First-principles data

r2SCAN run on non-crystalline In-Ga oxide of metal composition In:Ga = 1:2, O atom (bonded to 1 In and 2 Ga at 1.83 to 2.12 Å) (the higher in coupling of 2 such), quenched sample no. 8, free of defects (remark: such values missed their lab check; a learned potential made the glass) finished: ¹⁷O quadrupole coupling C_Q (eQV_zz/h) = 6.24 MHz, asymmetry parameter of the nuclear quadrupole interaction = 0.19
LAK on r²SCAN geometries run on non-crystalline In-Zn oxide of metal composition In:Zn = 1:3, O atom (bonded to 4 Zn; 3.11 Å from the defect) at interstitial H (charge -1; as a hydroxyl; nearest metals Zn at 2.5 Å, Zn at 2.6 Å, Zn at 2.7 Å, Zn at 2.7 Å and In at 2.9 Å) (remark: such values missed their lab check; a learned potential made the glass; it may ionize in a larger cell; metals trap two of the electrons, and in HSE06 such forms are almost never as stable as charge +1; includes a lasting rearrangement of the glass; the sign means little, as η is near 1) finished: ¹⁷O quadrupole coupling C_Q (eQV_zz/h) = 2.37 MHz
r2SCAN run on non-crystalline In-Zn oxide of metal composition In:Zn = 1:2, O atom (bonded to 4 Zn; 3.21 Å from the defect) at an O vacancy holding one H (charge +1; as H on metal; the missing O was bonded to 4 Zn; nearest metals Zn at 1.9 Å, Zn at 1.9 Å, Zn at 2.4 Å, Zn at 3.1 Å and Zn at 3.2 Å) (remark: such values missed their lab check; a learned potential made the glass; the sign means little, as η is near 1) finished: ¹⁷O quadrupole coupling C_Q (eQV_zz/h) = 2.08 MHz, asymmetry parameter of the nuclear quadrupole interaction = 0.98
r2SCAN run on non-crystalline Ga-Zn oxide of metal composition Ga:Zn = 5:1, O atom (bonded to 2 Ga and 1 Zn; 3.08 Å from the defect) at interstitial H (charge -1; as H on metal; nearest metals Ga at 1.5 Å, Ga at 2.4 Å, Ga at 2.6 Å, Ga at 3.0 Å and Ga at 3.1 Å) (remark: such values missed their lab check; a learned potential made the glass; usually not the lowest form at this charge) finished: ¹⁷O quadrupole coupling C_Q (eQV_zz/h) = 5.71 MHz, asymmetry parameter of the nuclear quadrupole interaction = 0.20
HSE06 on r²SCAN geometries run on non-crystalline Ga-Zn oxide of metal composition Ga:Zn = 1:2, O atom (bonded to 1 Ga and 3 Zn; 3.72 Å from the defect) at interstitial H (charge -1; as a hydroxyl; nearest metals Zn at 2.5 Å, Ga at 2.5 Å, Zn at 2.6 Å, Zn at 2.7 Å and Zn at 3.0 Å) (remark: such values missed their lab check; a learned potential made the glass; metals trap two of the electrons, and in HSE06 such forms are almost never as stable as charge +1; includes a lasting rearrangement of the glass) finished: ¹⁷O quadrupole coupling C_Q (eQV_zz/h) = 2.12 MHz
HSE06 on r²SCAN geometries run on In2O3 (amorphous), O atom (bonded to 3 In at 2.09 to 2.15 Å), quenched sample no. 5, free of defects (remark: such values missed their lab check; a learned potential made the glass) finished: ¹⁷O quadrupole coupling C_Q (eQV_zz/h) = 4.83 MHz
LAK on r²SCAN geometries run on non-crystalline In-Ga oxide of metal composition In:Ga = 1:1, O atom (bonded to 3 Ga; 3.16 Å from the defect) at an O vacancy holding one H (charge +1; as H on metal; the missing O was bonded to 1 In and 2 Ga; nearest metals Ga at 1.6 Å, In at 2.2 Å, Ga at 2.8 Å, In at 3.4 Å and Ga at 3.6 Å) (remark: such values missed their lab check; a learned potential made the glass; includes a lasting rearrangement of the glass) finished: ¹⁷O quadrupole coupling C_Q (eQV_zz/h) = 4.10 MHz
LAK on r²SCAN geometries run on non-crystalline In-Zn oxide of metal composition In:Zn = 2:1, O atom (bonded to 2 In and 1 Zn; 3.56 Å from the defect) at an O vacancy with one H 4.4 Å away (charge -1; as H on metal; the missing O was bonded to 2 In and 2 Zn; the metals nearest to the vacant site are In at 1.8 Å, In at 2.0 Å, Zn at 2.2 Å, Zn at 3.2 Å and In at 3.5 Å) (remark: such values missed their lab check; a learned potential made the glass; the structure isn't a minimum in HSE06; it may ionize in a larger cell; metals trap two of the electrons, and in HSE06 such forms are almost never as stable as charge +1) finished: ¹⁷O quadrupole coupling C_Q (eQV_zz/h) = 4.60 MHz